Task: estimate the HSE06 hybrid DFT result for Pb on Si's site in amorphous Si3N4 (remark: this method missed its lab check in oxides; a learned potential made the glass).
Answer: spread (1σ) across sites of the vertical defect level above Ev for charge -1 to -2 0.28 eV